First-principles data

[DFT (PBE)] O6 Ru1 Sr2 Zr1 (Amm2, no. 38), at 2 gigapascals: net moment = 0.16 μB/atom
[PET-OMat-S+D3(BJ) (machine-learned potential)] wurtzite zinc oxide (P6_3mc, no. 186), -1.5% axial strain in the [11-20] direction: lowest optical phonon at the zone centre (negative if imaginary) = 93.11 cm⁻¹
[DFT (r2SCAN)] C2 Hf1 Zr1 (P4/mmm, no. 123): volume = 12.8 Å³/atom
[MS2] C1 Pb1 Si1 Sn1 (R3m, no. 160) (remark: doubtful: it includes the strain energy of another functional's geometry): energy of formation = 0.21 eV/atom
[DFT (r2SCAN)] B2 LiAg: density of states within about 0.2 eV of the Fermi level = 0.272 states/eV per atom, shear modulus (Hill average) = 13.90 GPa, Young's modulus (Hill average) = 37.89 GPa, elastic constant C11 = 50.48 GPa, elastic constant C12 = 43.74 GPa, elastic constant C44 = 31.98 GPa
[DFT (PBEsol)] CdZnW2O8 (P2), -0.8% biaxial strain in the (100) plane: energy relative to the unstrained cell = 1.067 meV/atom, mean in-plane stress, positive in tension = -1.661 GPa
[PET-OMat-S (machine-learned potential)] Na2HfWO6 (C2): shear modulus (Hill average) = 28.78 GPa, Young's modulus (Hill average) = 75.47 GPa, Poisson's ratio (Hill average) = 0.311, longitudinal speed of sound in a polycrystal = 4.214 km/s, transverse speed of sound in a polycrystal = 2.206 km/s, elastic Debye temperature = 303.6 K
[DFT (r2SCAN)] O10 Ru1 V2 W1 (Pmn2_1, no. 31): calculated band gap = 0.00 eV
[r2SCAN+D3(BJ)] NbReS2Se2 (P-6m2), -1.5% biaxial strain in the (0001) plane: lattice constant a = 3.300 Å, lattice constant c = 12.31 Å, density = 7.169 g/cm³, mean distance to the nearest neighbour = 2.479 Å, shortest distance from S to its first shell of neighbours = 2.393 Å, longest distance from S to its first shell of neighbours = 2.393 Å
[DFT (PBEsol)] Ge4 N8 Si1 Sn1 (Pm, no. 6), -2.4% axial strain in the [100] direction: mean electron mass = 0.27 m_e
[AM05] Mn3 Ni2 Pt1 Sb3 (P3m1, no. 156): density of states within about 0.2 eV of the Fermi level = 0.252 states/eV per atom, spin polarisation near the Fermi level = 89.91 %, largest spin moment on one atom = 3.603 μB
[DFT (PBE)] In1 Nb2 O8 Sc1 (P2, no. 3): mean electron mass = 1.87 m_e
[DFT (PBEsol)] Ca1 Pb1 Pd2 Zr1 (Cmmm, no. 65), at 2 gigapascals: calculated band gap = 0.00 eV
[DFT (PBEsol)] Co1 Nb1 (Pm-3m, no. 221), -0.5% axial strain in the [111] direction: density of states within about 0.4 eV of the Fermi level = 1.146 states/eV per atom, largest spin moment on one atom = 1.121 μB, energy relative to the unstrained cell = 0.221 meV/atom, uniaxial stress, positive in tension = -0.760 GPa
[PBE+U] NaV4Mn3O12 (P-1): net moment = 0.90 μB/atom
[PET-MAD-S 1.6+D3(BJ) (machine-learned potential)] Al1 Ga3 N4 (P-43m, no. 215), -0.8% isotropic strain within the (001) plane: volume = 11.0 Å³/atom
[PBE+U] YBiMn2O6 (R3): energy of formation = -2.30 eV/atom
[PBE+U] As2 Cs2 Fe2 O7 (Imm2, no. 44): lattice constant a = 5.741 Å, lattice constant b = 10.10 Å, lattice constant c = 9.569 Å
[r2SCAN+SOC] Au2 In3 Sn1 (R-3m, no. 166), R-3m ordered phase, 50% dissimilar pairs (remark: doubtful: it includes the strain energy of another functional's geometry): energy relative to the R3m order = -0.283 meV/atom
[PET-OMat-S (machine-learned potential)] Cd1 Hg1 S1 Te1 (R3m, no. 160): elastic constant C44 = 9.95 GPa
[SCAN] N3 Nb1 Ta1 Ti1 (Imm2, no. 44): density of states within about 0.2 eV of the Fermi level = 0.408 states/eV per atom
[DFT (r2SCAN)] Co1 Rh1 (R-3m, no. 166): net moment = 1.39 μB/atom
[DFT (PBEsol)] WN2 (P63/mmc): shear modulus (Hill average) = 239.0 GPa, Young's modulus (Hill average) = 592.9 GPa, elastic constant C11 = 608.5 GPa, elastic constant C12 = 197.7 GPa, elastic constant C13 = 222.8 GPa
[rev-vdW-DF2] S3 Se4 Te1 W4 (Cm, no. 8), +0.8% axial strain in the [010] direction: calculated band gap = 0.85 eV